- indium gallium zinc oxide [P2/m], substitutional Se impurity at the O site, cations ordered, O site, first shell of 2 Ga + 2 Zn with mean distance 2.03 Å, m$_{tot}$ = 1 μB at q = +3 and 0 μB at q = +2, metastable (not lowest-energy) state at q = +3: DD-r2SCAN + one-dimensional multiphonon theory with HSE06 coupling (remark: one charge is never the lowest (negative U); the carrier changes its orbital on the way; from an extrapolated curve; other routes probably dominate; such values missed their lab check badly, and real capture can be far faster) direct non-radiative multiphonon capture cross-section for electrons at 300 K, defect initially in charge state +3 1.4e-24 cm²